Q: What does r2SCAN+rVV10 give for an F atom (bonded to 2 Zn of the surface) of reacted NF3 (split into FN (on O) and 2 × F (on Zn)) on bare w-ZnO(10-10) (coverage 0.75 per nm²) (remark: other products may be lower)?
A: The length of the shortest bond from fluorine to surface zinc is 1.90 angstrom, the maximum bond length r_max(F–Zn_surf) is 2.10 angstrom and the height above the topmost non-hydrogen atom of the adsorbate-free surface is 1.4 angstrom.